Calculated properties

[RPBE ΔSCF on r²SCAN+rVV10 geometries] clean NiAl(110) surface, surface Ni atom (bonded to H, 6 Al and 4 Ni, and to Si of the adsorbate; level with the adsorbate-free surface's top heavy atom) beside reacted SiH3Cl (split into SiH3 (on Ni) and Cl (on Al and Ni)), 1.08 nm⁻² coverage (remark: its lab check passed, but had no case like this; other products may be lower): Ni 2p3/2 binding energy (referenced to the Fermi level, calibrated to one measured line) = 853.09 eV, Ni 2p3/2 BE shift from the substrate signal = 0.21 eV
[PBEsol ΔSCF on r²SCAN+rVV10 geometries] bare Pnma-NiSi(010) (shortest cell edge along b), surface Ni atom (bonded to 4 Si, and to O of the adsorbate; 0.1 Å above the adsorbate-free surface's top heavy atom) beside intact adsorbed CF3COOH, 0.89 nm⁻² coverage (remark: its lab check passed, but had no case like this; the thin slab distorts; the surface is metastable, as it has a lower form; its calibration, in a metal, may not carry over; at best metastable, as a reacted form is lower): Ni 2p3/2 binding energy (referenced to the Fermi level, calibrated to one measured line) = 852.73 eV